First-principles data

## Si0.5Ge0.5(100)(2×1) with one H at each end of every dimer, after taking up 0.8 × 10¹⁴ HCl/cm², recoil ejection of H from the surface, H coordinated to 1 Ge of the surface and sitting 0.41 Å below the top atom, one run after a 3.327 eV kick straight out along the normal, lateral cell area 1.22 nm², 0 K
r2SCAN molecular dynamics results
maximum restoring force on the H atom: 2.68 eV/Å
height gained by the hydrogen atom at the force maximum: 0.53 Å
polar emission angle as the H comes clear of the surface: 26 degrees
lateral KE of the ejected H as it comes clear: 0.04 eV
slab kinetic energy as the H atom clears the surface: 0.02 eV
Δr_max of the slab atoms as the ejected H comes clear: 0.03 Å

## Si(110):H (one H per top Si atom) plus 3.2 nm⁻² of extra H, recoil ejection of H from the surface, 4.327 eV H recoil perpendicular to and away from the surface, outermost site, 1 H–Si surface bond, cell area 1.25 nm², 0 K, one run
r2SCAN molecular dynamics results
maximum restoring force on the H atom: 2.81 eV/Å
height gained by the hydrogen atom at the force maximum: 0.89 Å
polar emission angle as the H comes clear of the surface: 45 degrees
lateral KE of the ejected H as it comes clear: 0.23 eV
slab kinetic energy as the H atom clears the surface: 0.08 eV
Δr_max of the slab atoms as the ejected H comes clear: 0.24 Å